Computed values

formula, case, functional, remark, electric quadrupole coupling constant C_Q of the O-17 nucleus [MHz]
amorphous InGaZnO4 of low density (5.24 g/cm³), "O atom (bonded to 3 In; 3.42 Å from the defect) at an O vacancy (charge 0; the missing O was bonded to 2 In and 1 Ga; nearest metals In at 1.7 Å, In at 1.8 Å, Ga at 2.2 Å, Ga at 2.9 Å and In at 3.4 Å)", HSE06 on r²SCAN geometries, such values missed their lab check; a learned potential made the glass, 5.98